Task: estimate the r2SCAN+rVV10 result for a surface F atom (bonded to Hf; 0.5 Å below the adsorbate-free surface's top heavy atom) beside intact adsorbed HNMe2 on fluorinated (-111) facet of m-HfO2 (θ_F = 18.3 nm⁻²) (surface concentration Γ = 0.76 nm⁻²) (remark: the surface is metastable, as it has a lower form; a bond of the surface opens).
Answer: F–Hf bond length 1.91 angstrom

Task: estimate the LDA on r2SCAN+rVV10 geometries result for a t-Hf0.5Zr0.5O2 (101) slab in vacuum (P42/nmc, 6 cation layers) (indexed on a 3.6 × 3.6 × 5.2 Å cell, Hf and Zr in alternate planes, bare, doped with 1 La for Hf and 1 F for O per 45 Å² cell, dopants in the outermost cation layer) (remark: the same calculation in r2SCAN+rVV10 missed its lab check; the doped film is only metastable; the doped film is only metastable with the dopants in the middle).
Answer: segregation energy relative to the film center (negative if favorable) -2.185 eV per La

Q: What does r²SCAN give for an O atom (bonded to 2 In and 2 Zn; to 2 In and 1 Zn without the defect; 3.84 Å from the defect) at interstitial H (charge -1; as H on metal; nearest metals In at 1.8 Å, Zn at 1.9 Å, Ga at 2.7 Å, Zn at 2.8 Å and In at 3.6 Å) in amorphous 2:1:2 indium-gallium-zinc oxide (remark: such values missed their lab check; a learned potential made the glass; usually not the lowest form at this charge; includes a lasting rearrangement of the glass)?
A: The ¹⁷O quadrupole coupling constant (C_Q) is 3.19 MHz and the EFG asymmetry parameter η is 0.32.

Task: estimate the r²SCAN result for Ga solute at the (10-12)[1-210] symmetrical tilt grain boundary in hcp Ru (Ru substitutional site, 3.4 Å off the boundary plane, 1 solute/0.69 nm²) (remark: this method missed its lab check).
Answer: segregation energy from substitutional solution in bulk ruthenium (negative when the solute is bound) -0.16 eV

Task: estimate the r2SCAN-D4/SMD//B3LYP-D4 result for the aqueous cleavage of the In-O bond of In(OH)2(H2O)-OIn(OH)2(H2O) (a cluster model of In2O3) by H2SO4 (3 further explicit waters, etchant at 1 mol/L, its parts already together, a path on which the metal first binds the new group) (remark: this method missed its lab check; the change with temperature is unreliable; the metal has fewer neighbors than in many solids, so may react far more easily than its film; the metal may hold too few waters; ωB97M-V's barriers on metals are below measured ones; forms with a further bridge, which can be much lower, were left out).
Answer: log10 of the pseudo-first-order Eyring rate constant per bond in s⁻¹ at 160 °C and 1 mol/L preassociated etchant 6.5

Q: What does HSE give for substitutional Ta on the Ga site in 3C-gallium phosphide (spin magnetic moments of 0 and 1 μB in charge states +2 and +1, respectively) (remark: such energies were too low in their lab check)?
A: The vertical emission energy for radiative capture of an electron by the defect in charge state +2 is 1.81 eV, the vertical optical transition energy for electron ionization at q = +1 is 2.08 eV, the vertical photoluminescence energy for hole capture at charge +1 is 0.18 eV and the vertical excitation energy from the VBM to the defect level, initial charge state +2 is 0.45 eV.

Q: What does r²SCAN give for the 24 Ga atoms in amorphous Ga-Zn-O with Ga:Zn = 1:2 (sample 5, generated by quenching, no defect introduced) (remark: such values missed their lab check; a learned potential made the glass)?
A: The all-site mean magnitude of C_Q (eQV_zz/h) for ⁷¹Ga is 16.0 MHz, the average magnitude of C_Q(⁷¹Ga) for the 18 Ga atoms bonded to 4 O is 15.5 MHz and the average magnitude of C_Q(⁷¹Ga) for the 5 Ga atoms bonded to 5 O is 17.6 MHz.

Q: What does optB86b-vdW give for a bilayer of ZrSSe (Se-Zr-S from the bottom) on SnSe2 in AbC CaB stacking (stacking listed bottom to top, anions in uppercase, layers strained to a common in-plane lattice constant) (remark: not checked against measurements; sensitive to the choice of valence shells)?
A: The interlayer sliding energy measured from the AbC AbC registry is 88.33 meV per unit cell and the interlayer spacing d (between the facing atomic planes) is 3.640 angstrom.

Q: What does r2SCAN ΔSCF on r2SCAN+rVV10 geometries give for a C atom (bonded to 3 H and C) of intact adsorbed (1,5-cyclooctadiene)(ethylcyclopentadienyl)iridium on Ir(111) surface with a 1/4 ML (2×2) oxygen overlayer in fcc hollow sites (surface concentration Γ = 0.98 nm⁻²) (remark: its lab check passed, but had no case like this; the hole is probably overscreened in this small cell)?
A: The EB(C 1s) (EF = 0, calibrated to one experimental line) is 284.94 eV.

Q: What does r²SCAN give for one Br atom captured by the Ti monovacancy in tetragonal Ti2N (dititanium nitride) [P42/mnm] (Br with 4 N and 5 Ti neighbors)?
A: The d_min(Br-N) is 2.49 angstrom, the d_min(Br-Ti) is 2.51 angstrom and the Br offset from the closest perfect-lattice Ti position (a vacancy) is 1.19 angstrom.

Q: What does B2GP-PLYP-D3(BJ)//ωB97X-D3(BJ) give for the gas-phase ion-pair formation e⁻ + Hf(NHMe)(NMe2)3 → Hf(NHMe)(NMe2)2⁺ + NMe2⁻ + e⁻ (remark: not checked against measurements)?
A: The thermodynamic energy threshold E_thr at 0 K is 8.94 eV.

Task: estimate the rev-vdW-DF2//r2SCAN+rVV10 result for a reorganized form of the bare monoclinic ZrO2 (001) facet after removal of 5.6 O/nm² and addition of 2 Cl in place of each (1.07 nm² slab cell) (remark: a rebuilt layer, which a real surface needn't reach).
Answer: vacuum-level shift ΔE_vac from the unmodified surface, with the slab-interior potential as reference 0.75 eV

Q: What does r2SCAN on HSE06 geometries give for vanadium (V, which isn't a vacancy) on Si's site in Si2N2O [Cmc21] (charge -1, spin 1, about C1 symmetry, nucleus: O with 1 Si at 1.59 Å and 1 V at 1.81 Å, 1.81 Å from the atom with the most spin)?
A: The nuclear quadrupole coupling constant of ¹⁷O is -2.38 MHz and the Voronoi spin population of the atom is 0.024 electrons.

Task: estimate the DD-PBE0 on HSE06 geometries result for H at an interstitial site neighboring substitutional Zn on the Al site in wurtzite aluminum nitride [P63mc] (+1 charge state, S = 1/2, symmetry close to Cs).
Answer: N↑ − N↓ summed over all Al atoms 0.00 electrons, N↑ − N↓ summed over all H atoms 0.00 electrons, N↑ − N↓ summed over all N atoms 0.95 electrons and N↑ − N↓ summed over all Zn atoms 0.06 electrons

Task: estimate the rev-vdW-DF2 result for the W_n cluster (n = 2) on silylated α-cristobalite SiO2(101) (OSiMe3 coverage 2.4 nm⁻², OH coverage 2.4 nm⁻²) (no chemical reaction with the support) (remark: the same calculation in r2SCAN+rVV10 missed its lab check; may include a change of the surface itself; an atom lies within the surface; rests on an intact structure that is metastable against reacting with the surface).
Answer: energy of the heaped or upright form relative to the flat-lying form -0.18 eV

Q: What does r2SCAN with HSE06 band edges give for Cu at an interstitial site in orthorhombic Si2CN4 (silicon carbodiimide nitride) [Aea2] (remark: a lower state may be missing; less sure for a partly filled d or f shell; the carriers may be the host's own; a charge may not be stable; the host's gap may be too narrow)?
A: The transition level ε(1−/2−) measured from the VBM is 4.73 eV and the transition level ε(1−/2−) measured down from the CBM is 1.05 eV.

Task: estimate the HISS result for a near-interface V_O plus F for Al2O3 on As-terminated GaAs(001) (in amorphous Al2O3, 1.8 Å from interface 1, where the upper (001) face of GaAs, terminated by As, meets Al2O3) (remark: one site in one model; includes a wider rearrangement of the stack; its depth differs with its charge; not checked against measurements).
Answer: E_pass (vs. F2 molecules, EF at GaAs midgap, exothermic if negative) -4.97 eV and ΔEr of passivation by HF releasing 1/2 H2 (ΔEr < 0 exothermic), EF = midgap of GaAs -1.93 eV

Task: estimate the HSE06 on r2SCAN geometries result for an O atom (of a hydroxyl; neighbours In at 2.23 Å (which has 6 O), In at 2.30 Å (6 O), In at 2.48 Å (6 O); H at 0.974 Å; 0.97 Å from the defect) at interstitial H (charge +1; as a hydroxyl; nearest metals In at 2.6 Å, Zn at 2.7 Å, In at 2.8 Å, In at 2.8 Å and Ga at 2.9 Å) in amorphous In-Ga-Zn oxide (In:Ga:Zn = 5:1:6) (remark: such values missed their lab check; a learned potential made the glass).
Answer: ¹⁷O quadrupole coupling constant (C_Q) -5.70 MHz and EFG asymmetry parameter η 0.43

Task: estimate the HISS result for substitutional P on the Ge site with added H near the GeO2/Ge(001) interface (3.6 Å on the germanium side of interface no. 1) (remark: one site in one model; one charge is only metastable; the passivant doesn't stay bonded at the defect; the same calculation in HSE06 missed its lab check).
Answer: ε(0/-1) − E_VBM, Ge 1.30 eV, ε(0/-2) − E_VBM, Ge 1.16 eV and ε(-1/-2) − E_VBM, Ge 1.02 eV

Task: estimate the HSE06 on r2SCAN geometries result for a Ga atom (bonded to 4 O; 2.23 Å from the defect) at interstitial H (charge -1; as a hydroxyl; nearest metals Ga at 2.2 Å, Ga at 2.5 Å, Zn at 2.6 Å, Zn at 2.6 Å and Zn at 2.9 Å) in amorphous Ga-Zn-O with Ga:Zn = 1:5 (remark: such values missed their lab check; a learned potential made the glass; it may ionize in a larger cell; metals trap two of the electrons, and in HSE06 such forms are almost never as stable as charge +1).
Answer: ⁷¹Ga quadrupole coupling C_Q (eQV_zz/h) -13.3 MHz

Q: What does r2SCAN+rVV10 give for the etch step (*Si)2(*SiH)SiH + H2O2(g) → (*Si)2SiH(OH) + *SiH(OH) (H2O2 breaking the Si-Si dimer bond; biaxially strained by -2%) on dimerized Si(100)-(2×1) with one terminal Si-H bond per dimer atom (A_cell = 1.14 nm²) (remark: its k-points omit Γ, so the gap may be too wide)?
A: The vacuum-aligned HOMO level of the starting slab is -5.05 eV, the lowest unoccupied orbital energy of the initial slab on the absolute vacuum scale is -3.39 eV, the E_HOMO − E_vac of the slab (after the step, any gaseous product desorbed) is -4.96 eV and the lowest unoccupied energy level of the slab relative to vacuum after the reaction step and removal of any gaseous product is -3.35 eV.

Q: What does r²SCAN give for substitutional Os on the Ga site in CuAu-type As2GaIn (ordered alloy, lowest-energy configuration for each charge state) (remark: not checked against measurements)?
A: The relaxation volume for q = +1, EF at the VBM is -1.5 Å^3, the relaxation volume for q = +1, EF at the CBM is 13.8 Å^3, the strain derivative of the defect formation energy, dE_f/dε, for biaxial tension in the (001) plane, q = +1, EF at the VBM is -21 meV/% and the change in formation energy per unit tensile strain under uniaxial stress along [100] of the tetragonal cell, charge state +1, Fermi level at the valence band maximum is -10 meV/%.

Q: What does DD-r2SCAN give for interstitial Ta in alpha-Al2O3 [R-3c] (net spin 0 μB at charge +3 and 1 μB at charge +2, in a metastable form at charge +2) (remark: one charge is never the lowest (negative U); it has rearranged away from the named sites; from an extrapolated curve; such barriers missed their lab check, and real ones can be far lower)?
A: The classical electron capture barrier at charge +3 from the configuration coordinate diagram is 1.44 eV.

Q: What does PW6B95-D3(BJ)//ωB97X-D3(BJ) give for the gas-phase formation of Sn(CH3O)4 and HCl from Sn(CH3O)3Cl and CH3OH by protonolysis?
A: The enthalpy of reaction at 298 K is 68.1 kJ/mol.

Q: What does r2SCAN+rVV10 give for the ligand transfer F* + BCl3 → Cl* + BFCl2, which hands Cl to a top Ga atom (originally bonded to 3 F and 2 O) on fluorinated β-Ga2O3(010), with 11.6 F per nm² (1.37 nm² cell) (remark: this method missed its lab check on barriers; a higher saddle may lie on the way; a more strongly bound state lies off this path; no saddle was found; the ligand ends on another atom; the surface is metastable, as it has a lower form)?
A: The highest overall barrier between any state and a later state, with the desorption step counted is 0.63 eV.

Q: What does HSE06 + transition-state theory with r2SCAN prefactors give for V_O in amorphous In-Ga-Zn-O (In:Ga:Zn = 2:3:1 at. ratio) (174-atom cell, configuration 4) (remark: a learned potential made the glass; not checked against measurements; corrected for the glass's own relaxation)?
A: The Ea(D) of the defect (q = +2, 100–400 °C) is 1.22 eV and the common logarithm of the pre-exponential diffusion constant D₀ in cm² s⁻¹, charge state +2, 100 to 400 °C is -1.0.

Task: estimate the ωB97M-V with measured sublimation enthalpies result for the reaction Cu(hfac)(cod)(g) + 13/2 H2O2(g) → Cu(s) + cyclo[CH2CHCHCH2CHCHCHCH](g) + 5 CO2(g) + 5 H2O(g) + 6 HF(g) (cod: 1,5-cyclooctadiene, hfac: hexafluoroacetylacetonate) (remark: this method missed its lab check).
Answer: ΔH_rxn(298 K) -22.18 eV

Q: What does r²SCAN give for a free-standing 0.5 nm thick (100) film of Al2Sc [Fd-3m] (5 atomic layers, both faces Al-terminated) (remark: not checked against measurements)?
A: The E − E_bulk per atom (0 K, μ of excess atoms set to that of metallic Al) is 0.590 eV/atom and the excess energy per unit nominal surface area at 0 K with metallic aluminum as the reference for surplus atoms is 1.32 J m-2.

Q: What does RPBE on rescaled r2SCAN geometries give for a freestanding 0.67 nm thick membrane with (100) surface orientation, made of tetragonal NbP (niobium phosphide) [I41md] (slab of 4 atomic layers, ordered O adlayer (2.6 atoms/nm²) on the top surface, 300 K, transport along [010]) (remark: not checked against measurements; functionals differ widely on its moments)?
A: The ballistic conductance per unit width is 2.41 G₀/nm, the ballistic conductance per unit area is 0.277 ×10¹⁵ S/m², the ballistic conductance per unit area normalised by its bulk value is 4.46, the σ/σ_bulk in the constant relaxation time approximation with τ = τ_bulk is 2.28 and the ballistic conductance ratio G/G_clean (same crystallographic direction) is 0.589.

Task: estimate the CCSD(T)//ωB97X-D3(BJ) result for the gas-phase protolysis Ga(CH3)3 + CH3SH → Ga(CH3S)(CH3)2 + CH4.
Answer: enthalpy of reaction at 298 K -110.0 kJ/mol

Q: What does r2SCAN+rVV10 give for the reaction Si-O + HBr → Si-Br + H-O of one molecule with one Si-O bond in amorphous La2Si2O7 (at one 1.68 Å bond picked for a low transition state, with the attacked Si bonded to 4 O, and the leaving O to 2 Si and 1 La at angles of 115° and 122° to the bond) (remark: a learned potential made the glass; other bonds change too; the molecule splits at another bond first)?
A: The ZPVE contribution to the reaction energy ΔEr (w.r.t. the gas-phase reactant and guest-free glass) is 0.15 eV.

Task: estimate the PBEsol on rescaled r2SCAN geometries result for (100) cleavage through a layer of substitutional W on Mo sites in cubic Mo (molybdenum) [Im-3m] (W areal density 2.52 nm⁻², i.e. 1 per 4 in-plane primitive cells, uncharged cell, interlayer spacing 1.58 Å at the cut) (remark: the same calculation in r2SCAN missed its lab check; may be of another magnetic state).
Answer: E_seg per W atom (bulk → relaxed cleavage surface, negative values weaken cohesion) 0.40 eV and relative change in relaxed work of separation with respect to the pure crystal 2.3 %